tetragonal SrTiO3(001) exposing a bare SrO surface plane, etch step SOCl2(g) → Cl (on 4 Sr) + SOCl (on 1 O and 3 Sr), with the surface's Ti-O, Sr-O, Sr-O and Sr-O parted (SOCl2 breaking its S-Cl bond), in-plane supercell area: 1.21 nm2
functional: r²SCAN+rVV10
remark: the saddle covers only a later part of the step; the saddle may be that of another motion
Cl-S separation at the saddle point (bond broken in the reaction): 3.36 Å
minimum possible magnitude of the TS imaginary frequency: 27 cm^-1